First-principles data

HSE06 on r2SCAN+rVV10 geometries gives a free-standing (110) film of 3 cation layers cut from tetragonal (P42/nmc) HfO2 (indexed on a 3.6 × 3.6 × 5.2 Å cell, bare) (remark: not checked against measurements; the film left that phase as it relaxed, and what it became depends on the search; the k-mesh can miss a band edge) an E_vac − E_VBM averaged over both surfaces of 8.32 eV, an electron affinity E_vac − EC (avg. of both sides) of 2.59 eV and a calculated E_gap (counting any surface states) of 5.7 eV.